| formula | case | method | remark | ¹⁷O quadrupolar coupling constant C_Q [MHz] | EFG asymmetry parameter η |
|---|---|---|---|---|---|
| low-density a-InGaZnO$_4$ model with ρ = 5.53 g·cm⁻³ | O atom (bonded to 1 Ga and 2 Zn; 2.37 Å from the defect) at interstitial H (charge +1; as a hydroxyl; nearest metals In at 2.6 Å, In at 2.7 Å, Zn at 2.8 Å, Zn at 3.0 Å and In at 3.1 Å) | r²SCAN | such values missed their lab check; a learned potential made the glass | 4.98 | 0.04 |